DFT results

amorphous-phase InGaZnO₄, In atom (with a share of the trapped electrons; neighbours O at 2.19, 2.21, 2.27 and 2.40 Å; nearest metal Zn at 3.09 Å; 2.66 Å from the defect) at interstitial H (charge -1; as a hydroxyl; nearest metals Ga at 2.3 Å, Ga at 2.4 Å, Zn at 2.4 Å, In at 2.6 Å and Zn at 2.7 Å) by r2SCAN (remark: not checked against measurements; a learned potential made the glass; it may ionize in a larger cell; metals trap two of the electrons, and in HSE06 such forms are almost never as stable as charge +1; includes a lasting rearrangement of the glass; without the cell's charged background, about 0.2 eV higher per unit of positive charge; with the core hole its sign may differ) => initial-state contribution to the In 1s binding energy shift from the average over In atoms in the defect-free film 0.27 eV, defect-induced initial-state shift in the In 1s binding energy of the same atom 0.30 eV
amorphous HfO₂ with 6.7 OH/nm², reaction O-H* + HfCp2Cl2 → O-Hf(C5H5)2Cl* + HCl (HfCp2Cl2 = dichlorobis(cyclopentadienyl)hafnium) at a full inhibitor layer of (dimethylamino)trimethylsilane (bound by SiMe3(NMe2) + H* → SiC3H9* + C2H7N; 2.5 per nm²), less one molecule per cell,, A = 1.19 nm², P = 10 Pa by transition-state theory on r2SCAN+rVV10 (remark: not checked against measurements; from a constrained structure, not a true saddle; one patch of a glass that a learned potential made; with estimated vibrations) => kB T² d ln k/dT for the reaction from the adsorbed state at 250 °C 1.39 eV, log10 A (s⁻¹), reaction from the adsorbed state, 250 °C 13.4, base-10 logarithm of the unimolecular rate constant from the adsorbed state in s⁻¹ at 250 °C 0.1, log10 of the reactive sticking probability at 250 °C -8.4
α-quartz SiO2 (space group P3221), C on O's site next to interstitial H, charge -1, C1 symmetry, local vibrational mode: the 2nd highest of 2, a bend or wag of H across its bond to C, in a phonon gap by RPBE at r2SCAN's lattice (remark: its lab check passed, but had no case like this) => harmonic vibrational frequency 912 cm^-1
Si(111) whose top-layer Si atoms each carry one F, etch step ClF(g) → Cl (on the site's own Si) + F (on the site's own Si), with the surface's Si-Si (the named bond) and Si-F parted (the first reaction of ClF near the Si-Si back bond of (*Si)3SiF), 1.15 nm² slab cell by HSE06-D3(BJ)//r2SCAN+rVV10 with a CCSD(T) cluster correction (remark: r2SCAN+rVV10 missed its lab check on barriers; another bond may react more easily) => activation barrier relative to the adsorbed state 0.92 eV, saddle-point energy relative to the separated reactants 0.84 eV, energy barrier for the back reaction 4.70 eV, overall energy barrier (largest energy rise from any state to any later state) 0.92 eV
elementary step cyclo[C(C(CH)(CH₂))CH(O)CHC(C)CHCH]* -> cyclo[C(C(C)(CH₂))CH(O)CHC(C)CHCH]* + H* on the Ru(0001) surface by harmonic transition-state theory on rev-vdW-DF2 (remark: this method missed its lab check on barriers) => log10 kf(200 °C) in s⁻¹ 9.1, log10 kf(300 °C) in s⁻¹ 9.8, log10 kf(400 °C) in s⁻¹ 10.2, log10(k_rev/s⁻¹) at 300 °C, per site at unit coverages 7.0